{"compound": "SrSO₃", "space_group": "P2₁/m, No. 11", "system": "(010) slab, 7.9-Å-thick slab", "method": "PBEsol", "E_surf [J m-2]": 0.59}